DFT results

Formula; Case; Method; Remark; Work function [eV]
WSSe; P dopant on a Se site in a sheet, on 1 of 12 sublattice sites; PBEsol; doubtful; 5.86